Calculated properties

Task: estimate the hybrid DFT (HSE06) result for Ge substituting for Al in AlAg7 (space group Fm-3m) (sublattice concentration 1/4).
Answer: density of electronic states g(E) within roughly 0.4 eV on either side of the Fermi level 0.205 states/eV per atom

Task: estimate the DFT-PBEsol result for Ga substituting for Zn in Pt2CuZn (space group P4/mmm) (1 in 8) (remark: doubtful: the average over energy may be far from the value at the Fermi level itself, and can even change the other way).
Answer: density of electronic states g(E) within roughly 0.4 eV on either side of the Fermi level 0.536 states/eV per atom

Task: estimate the DFT-PBEsol result for a neutral O vacancy (next to 1 Fe and 1 Ta) in barium iron tantalate (space group P4/mmm) (30 atoms/cell) (remark: not the ground state).
Answer: density of electronic states g(E) within roughly 0.4 eV on either side of the Fermi level 0.228 states/eV per atom, degree of spin polarisation around EF -61.18 %, net spin magnetisation per cell 10.73 Bohr magnetons and highest spin moment of any atom 3.346 Bohr magnetons

Q: What does DFT-PBEsol give for a neutral Al-on-Ta antisite in Ta2Zn3Al3 (space group Pmmm) (32-atom cell)?
A: The density of electronic states g(E) within roughly 0.4 eV on either side of the Fermi level is 0.318 states/eV per atom.

Q: What does r²SCAN+SOC give for a neutral Cu-on-Si antisite (4-fold site) in CuPt4Ca2Si3 (space group P-4m2) (30 atoms/cell)?
A: The density of electronic states g(E) within roughly 0.4 eV on either side of the Fermi level is 0.453 states/eV per atom.

Task: estimate the DFT (LDA) result for Ga substituting for Mg in CuMgP (space group P63/mmc) (12.5% Ga doping).
Answer: density of electronic states g(E) within roughly 0.4 eV on either side of the Fermi level 0.166 states/eV per atom

Q: What does MS0 give for Ru substituting for Hf (4-fold site) in Hf3Si2 (space group P4/mbm) (sublattice concentration 1/24)?
A: The density of electronic states g(E) within roughly 0.4 eV on either side of the Fermi level is 0.606 states/eV per atom.

Q: What does DFT-PBEsol give for a neutral Hf vacancy in Ir3HfB4 (space group P-3) (48 atoms/cell)?
A: The density of electronic states g(E) within roughly 0.4 eV on either side of the Fermi level is 0.190 states/eV per atom.

Q: What does r²SCAN+SOC give for a neutral Pd vacancy (site 3 of 5) in LaY3Pd12 (space group P4/mmm) (32-atom cell)?
A: The density of electronic states g(E) within roughly 0.4 eV on either side of the Fermi level is 0.378 states/eV per atom.

Task: estimate the GAM result for 4Ha-tantalum(IV) selenide.
Answer: density of electronic states g(E) within roughly 0.4 eV on either side of the Fermi level 0.644 states/eV per atom

Q: What does DFT (r2SCAN) give for AlNiZr (space group P-62m)?
A: The density of electronic states g(E) within roughly 0.4 eV on either side of the Fermi level is 0.502 states/eV per atom.

Q: What does BEEF-vdW give for Al5Ni4Co3Ti2 (space group P4mm)?
A: The density of electronic states g(E) within roughly 0.4 eV on either side of the Fermi level is 0.739 states/eV per atom.

Task: estimate the DFT-PBEsol result for Ru2WNbTa2 (space group Cmmm).
Answer: density of electronic states g(E) within roughly 0.4 eV on either side of the Fermi level 0.740 states/eV per atom

Q: What does hybrid DFT (HSE06) give for a neutral Ag vacancy (next to 9 Ag and 3 Cu) in Al3Cu2Ag2 (space group R3m) (28 atoms/cell)?
A: The density of electronic states g(E) within roughly 0.4 eV on either side of the Fermi level is 0.237 states/eV per atom.

Task: estimate the DFT (LDA) result for Ge substituting for Al in Heusler AlCu2Ti (sublattice concentration 1/8).
Answer: density of electronic states g(E) within roughly 0.4 eV on either side of the Fermi level 0.502 states/eV per atom

Q: What does DFT-PBEsol give for Pt4Co3WMo (space group Cm)?
A: The density of electronic states g(E) within roughly 0.4 eV on either side of the Fermi level is 0.898 states/eV per atom, the degree of spin polarisation around EF is -37.75 %, the G_VRH is 134.6 GPa, the E_Hill is 348.6 GPa, the highest Γ-point phonon frequency of the simulation cell is 244.0 cm-1 and the highest spin moment of any atom is 1.237 Bohr magnetons.